formula  case  method  remark  result
regular Si-N bond near the interface of nitrided SiO2 on Si(001)  1.5 Å into the amorphous SiO2 from interface 1, total charge 0, reaction: Si-N + H2O → Si-OH + H-N  DFT-HSE06  one path at one site in one model; not checked against measurements  ΔE$_{IS}$ vs. neutral site + H$_2$O(g) 0.70 eV; transition-state energy, E$_{TS}$, with the bare neutral site and H$_2$O in the gas phase as the energy zero 1.94 eV; energy of the final state with respect to the neutral site plus free H$_2$O 0.93 eV
V_O near the SiO$_2$/Si$_{0.75}$Ge$_{0.25}$(001) interface, Si$_{0.75}$Ge$_{0.25}$ strained to Si  5.7 Å into the amorphous SiO2 from interface 1, total charge 0, reaction: Si-Si + H2O → Si-OH + H-Si  RPBE  one path at one site in one model; not checked against measurements  ΔE$_{IS}$ vs. neutral site + H$_2$O(g) 0.13 eV; transition-state energy, E$_{TS}$, with the bare neutral site and H$_2$O in the gas phase as the energy zero 2.20 eV; energy of the final state with respect to the neutral site plus free H$_2$O -0.68 eV
regular indium–oxygen bond near the interface of amorphous SiO$_2$ deposited on amorphous InGaZnO$_4$ (model 2)  0.2 Å into the amorphous SiO2 from interface 2, total charge 0, reaction: In-O + H2O → In-OH + H-O  HISS  one path at one site in one model; the bonds that change differ from those named; the reactants have a lower arrangement; not checked against measurements  ΔE$_{IS}$ vs. neutral site + H$_2$O(g) 0.20 eV
an O vacancy near the interface of Si4O5N2 on Si(001)  4.7 Å into the amorphous Si4O5N2 from interface 1, total charge 0, reaction: among the atoms of Si-Si + H2O, a step that breaks O-H and forms Si-H  RPBE  one path at one site in one model; may include a change elsewhere in the stack; not checked against measurements  ΔE$_{IS}$ vs. neutral site + H$_2$O(g) 0.59 eV; energy of the final state with respect to the neutral site plus free H$_2$O -2.19 eV
near-interfacial V_O in a stack of nitrided SiO$_2$ on the polar basal planes of 4H-SiC  0.4 Å into the amorphous SiO2 from interface 1, the Si face, (0001), of 4H-SiC against nitrided SiO2, total charge 0, reaction: Si-Si + H2O → Si-OH + H-Si  RPBE  one path at one site in one model; may include a change elsewhere in the stack; an end point may not be fully relaxed; not checked against measurements  ΔE$_{IS}$ vs. neutral site + H$_2$O(g) 0.29 eV; transition-state energy, E$_{TS}$, with the bare neutral site and H$_2$O in the gas phase as the energy zero 1.44 eV; energy of the final state with respect to the neutral site plus free H$_2$O -0.21 eV
regular Hf-O bond near the interface of monoclinic HfO2(001) on amorphous SiO2  0.3 Å into the monoclinic HfO2 from interface 1, total charge 0, reaction: Hf-O + H2O → Hf-OH + H-O  DFT-HSE06  one path at one site in one model; not checked against measurements  ΔE$_{IS}$ vs. neutral site + H$_2$O(g) -0.64 eV; transition-state energy, E$_{TS}$, with the bare neutral site and H$_2$O in the gas phase as the energy zero 0.86 eV; energy of the final state with respect to the neutral site plus free H$_2$O -0.07 eV